Crystal, Symmetry, System, Functional, Result
(110)-oriented RbKAu2 surface, #38, 10.0 Å thick film, DFT-r2SCAN, EA 2.41 eV
La2In2Zn2TeSe5, #6, -, DFT-r2SCAN, harmonic mean of the directional hole effective masses 0.591 m_0; GH 13.62 GPa; isotropic Young's modulus in the Voigt–Reuss–Hill (VRH) scheme 33.43 GPa; ΔH_mix relative to LaInZnTe3 (P21/m) and LaInZnSe3 (P21/m) 7.290 meV atom⁻¹; ν_VRH 0.227; longitudinal wave velocity of the polycrystalline aggregate 2.759 km/s